Simulation summary

w-Al0.86Sc0.14N(0001) capacitor (Cu(111) electrodes, shorted, V = 0), 8 cation layers, ordered zigzag chains of the minority cation, mismatch taken up by straining the fcc Cu, abrupt interfaces, no domain walls by PBEsol with a finer k-mesh on r²SCAN+rVV10 geometries (remark: the same calculation in r2SCAN+rVV10 missed its lab check; includes any change in the interface's bonding) -> Φ_n(P away from electrode) − Φ_n(P toward electrode) 0.10 eV
w-AlN(0001) capacitor (Rh(110) electrodes, shorted, V = 0), idealized single-domain stack with sharp interfaces, film of 8 cation planes, its in-plane lattice imposed on cubic close-packed Rh by r²SCAN+rVV10 (remark: this method missed its lab check; includes any change in the interface's bonding) -> Φ_n(P away from electrode) − Φ_n(P toward electrode) 1.06 eV, Φ_n(P away from electrode) − Φ_n(P toward electrode), scaled to a thick film 1.11 eV, effective screening length of the electrodes 0.036 Å
shorted thin-film capacitor of wurtzite-structured AlN(0001) with Ti-terminated TiN(111) as top and bottom electrodes, 8-cation-layer monodomain film, abrupt interfaces, NaCl-type TiN strained to match by PBEsol on r²SCAN+rVV10 geometries (remark: the same calculation in r2SCAN+rVV10 missed its lab check; sensitive to spin; includes any change in the interface's bonding) -> Φ_n(P away from electrode) − Φ_n(P toward electrode) -0.28 eV
Pt(001)/P4mm-PbTiO3(001)/Pt(001) junction in short circuit, 17 cation planes thick, ending in PbO, fcc Pt strained to fit the film, abrupt single-domain model, with La in place of all the outermost cations at its top interface, at the bottom electrode by r²SCAN+rVV10 (remark: this method missed its lab check; carriers spilled into the film in r2SCAN+rVV10, so barriers and fields reflect a pinned band edge, not the interface; a band edge is near the Fermi level in r2SCAN+rVV10, so carriers may spill into the film; includes any change in the interface's bonding) -> Φ_n(P away from electrode) − Φ_n(P toward electrode) 0.15 eV, Φ_n(P away from electrode) − Φ_n(P toward electrode), scaled to a thick film 0.20 eV, effective screening length of the electrodes 0.010 Å
w-Al0.67Sc0.33N(0001) capacitor (Mo(110) electrodes, shorted, V = 0), 10-cation-layer monodomain film, minority cations ordered in zigzag chains, sharp interfaces, bcc Mo electrodes strained to the film lattice by RPBE on r²SCAN+rVV10 geometries (remark: the same calculation in r2SCAN+rVV10 missed its lab check; includes any change in the interface's bonding) -> Φ_n(P away from electrode) − Φ_n(P toward electrode) -0.38 eV
short-circuited metal-insulator-metal stack of hexagonal wurtzite AlN(0001) with SrO-terminated SrRuO3(001) on both sides, monodomain film of 8 cation layers, SrRuO3 in the cubic perovskite structure strained to match it, abrupt interfaces by r²SCAN+rVV10 (remark: this method missed its lab check; an electrode reconstructed; carriers spilled into the film in r2SCAN+rVV10, so barriers and fields reflect a pinned band edge, not the interface; includes any change in the interface's bonding) -> Φ_n(P away from electrode) − Φ_n(P toward electrode) 4.97 eV, Φ_n(P away from electrode) − Φ_n(P toward electrode), scaled to a thick film 6.45 eV, effective screening length of the electrodes 0.211 Å
short-circuited WSi2(001)/HfO2(001)/WSi2(001) capacitor with a ferroelectric Pca2_1 film and Si-terminated electrodes, 8 cation planes thick, tetragonal WSi2 strained to fit the film, abrupt single-domain model, polarization counted from cubic fluorite by PBEsol with a finer k-mesh on r²SCAN+rVV10 geometries (remark: the same calculation in r2SCAN+rVV10 missed its lab check; includes any change in the interface's bonding) -> Φ_n(P away from electrode) − Φ_n(P toward electrode) -0.62 eV
shorted ferroelectric capacitor with P4mm PbTiO3(001) meeting the terminal Co plane of CoAl(001) at both interfaces, film: 17 cation layers, termination: TiO2, electrodes: CoAl (CsCl prototype) strained to the film, model: abrupt single-domain by RPBE on r²SCAN+rVV10 geometries (remark: the same calculation in r2SCAN+rVV10 missed its lab check; carriers spilled into the film in r2SCAN+rVV10, so barriers and fields reflect a pinned band edge, not the interface; includes any change in the interface's bonding) -> Φ_n(P away from electrode) − Φ_n(P toward electrode) 1.04 eV
a shorted capacitor of polar (Pca21) Hf0.5Zr0.5O2 (001) between Mo(110) electrodes, 8 cation planes thick, ordered alloy, bcc Mo strained to fit the film, abrupt single-domain model, polarization counted from cubic fluorite, with Y in place of all the outermost cations and 1/2 O removed for each outermost cation at its top interface, at the top electrode by r²SCAN+rVV10 (remark: this method missed its lab check; includes any change in the interface's bonding) -> Φ_n(P away from electrode) − Φ_n(P toward electrode) 2.20 eV, Φ_n(P away from electrode) − Φ_n(P toward electrode), scaled to a thick film 3.04 eV, effective screening length of the electrodes 0.246 Å
zero-bias MIM junction of FE Hf0.5Zr0.5O2(001) (Pca2_1) with W(110) on both sides, 8 cation planes thick, ordered alloy, bcc W strained to fit the film, abrupt single-domain model, polarization counted from cubic fluorite, with 1/2 O added and 1/2 H added for each outermost cation at its top interface, at the bottom electrode by TASK on r²SCAN+rVV10 geometries (remark: the same calculation in r2SCAN+rVV10 missed its lab check; includes any change in the interface's bonding) -> Φ_n(P away from electrode) − Φ_n(P toward electrode) -0.38 eV
a shorted capacitor of polar (Pca21) HfO2 (001) between CoAl(110) electrodes, 8 cation planes thick, CsCl-type CoAl strained to fit the film, abrupt single-domain model, polarization counted from cubic fluorite by PBEsol with a finer k-mesh on r²SCAN+rVV10 geometries (remark: the same calculation in r2SCAN+rVV10 missed its lab check; the electrode is strained by up to 7.3%; includes any change in the interface's bonding) -> Φ_n(P away from electrode) − Φ_n(P toward electrode) -0.83 eV
zero-bias MIM junction of FE Hf0.5Zr0.5O2(111) (Pca2_1) with Ru(0001) on both sides, 6 cation planes thick, ordered alloy, hcp Ru strained to fit the film, abrupt single-domain model, polarization counted from cubic fluorite, with 1 O added for each outermost cation at its top interface, at the bottom electrode by r²SCAN+rVV10 (remark: this method missed its lab check; includes any change in the interface's bonding) -> Φ_n(P away from electrode) − Φ_n(P toward electrode) -0.18 eV, Φ_n(P away from electrode) − Φ_n(P toward electrode), scaled to a thick film -0.18 eV, effective screening length of the electrodes -0.025 Å
w-Al0.67Sc0.33N(0001) capacitor (Pt(111) electrodes, shorted, V = 0), 8 cation planes thick, ordered alloy with zigzag chains of the rarer cation, fcc Pt strained to fit the film, abrupt single-domain model, with 1/3 N added for each outermost cation at its top interface, at the top electrode by LDA on r²SCAN+rVV10 geometries (remark: the same calculation in r2SCAN+rVV10 missed its lab check; includes any change in the interface's bonding) -> Φ_n(P away from electrode) − Φ_n(P toward electrode) 0.07 eV
short-circuited NiSi2(001)/HfO2(001)/NiSi2(001) capacitor with a ferroelectric Pca2_1 film and Ni-terminated electrodes, film thickness 8 cation planes, fluorite-structured NiSi2 strained in-plane to match the film, atomically sharp interfaces, single-domain state, P measured from cubic fluorite by LDA on r²SCAN+rVV10 geometries (remark: the same calculation in r2SCAN+rVV10 missed its lab check; the electrode is strained by up to 6.7%; includes any change in the interface's bonding) -> Φ_n(P away from electrode) − Φ_n(P toward electrode) -0.12 eV
shorted FeCAP made of (001)-oriented Pca21 Hf0.5Zr0.5O2 and (111)-oriented, titanium-terminated TiN electrodes, 8 cation planes thick, ordered alloy, rock-salt TiN strained to fit the film, abrupt single-domain model, polarization counted from cubic fluorite, with 1/2 O removed for each outermost cation at its top interface, at the top electrode by RPBE on r²SCAN+rVV10 geometries (remark: the same calculation in r2SCAN+rVV10 missed its lab check; includes any change in the interface's bonding) -> Φ_n(P away from electrode) − Φ_n(P toward electrode) 0.36 eV
shorted ferroelectric capacitor with P4mm PbTiO3(001) meeting the terminal Ir plane of IrAl(001) at both interfaces, 16 cation planes thick, ending in TiO2 below and PbO above, CsCl-type IrAl strained to fit the film, abrupt single-domain model, at the bottom electrode by spin-polarized r²SCAN+rVV10 on geometries relaxed without spin (remark: the same calculation in r2SCAN+rVV10 missed its lab check; the electrode is strained by up to 8.3%; carriers spilled into the film in r2SCAN+rVV10, so barriers and fields reflect a pinned band edge, not the interface; includes any change in the interface's bonding) -> Φ_n(P away from electrode) − Φ_n(P toward electrode) 1.03 eV